intermetallic Ti6Mo5Ni (No. 65) by r2SCAN -> field gradient Vzz (Ni) 0.63 ×10²¹ V/m², field gradient's asymmetry (Ni) 0.00, quadrupole coupling size (Ni) 2.46 MHz, highest NQR line (Ni) 1.23 MHz
Gd2GeWO8 (No. 82) by r2SCAN -> field gradient Vzz (Ge) 2.73 ×10²¹ V/m², field gradient's asymmetry (Ge) 0.00, quadrupole coupling size (Ge) 12.9 MHz, highest NQR line (Ge) 2.15 MHz, field gradient Vzz (W) 30.1 ×10²¹ V/m², field gradient's asymmetry (W) 0.00
CsCr(NH3)6(ClO4)2Cl2 (No. 148) by r2SCAN+U+rVV10 -> field gradient Vzz (Cs) 3.22 ×10²¹ V/m², field gradient's asymmetry (Cs) 0.00, quadrupole coupling size (Cs) 0.267 MHz, highest NQR line (Cs) 0.057 MHz, field gradient Vzz (Cr) 0.015 ×10²¹ V/m², field gradient's asymmetry (Cr) 0.00
K2Tl2CdCl6 (C2/m) by r2SCAN+rVV10 -> field gradient Vzz (K) 1.02 ×10²¹ V/m², field gradient's asymmetry (K) 0.95, quadrupole coupling size (K) 1.49 MHz, highest NQR line (K) 0.849 MHz, field gradient Vzz (Tl) -4.34 ×10²¹ V/m², field gradient's asymmetry (Tl) 0.91